Calculated properties

When Ca2VWO6 in P21/c, monoclinic is calculated with r2SCAN meta-GGA, the largest atomic moment is 1.80 μB, the magnetisation is 0.00 T and the lead of parallel spins over the best other order is -87 meV per magnetic atom.

When the (10-12) surface plane of NiAs-type MnSb is calculated with r2SCAN meta-GGA, the work function is 4.38 eV.

We ran HSE06, on the structure from r2SCAN on HfSiO4 in I41/amd, tetragonal and found that its electronic permittivity in HSE06 is 3.54. Experiment gives HfSiO4 (phase not stated) an electronic permittivity of 3.8.

When the (2-1-16) surface plane of LuAl(BO3)2 in R-3, rhombohedral is calculated with r2SCAN meta-GGA, the surface energy is 1.16 J/m2.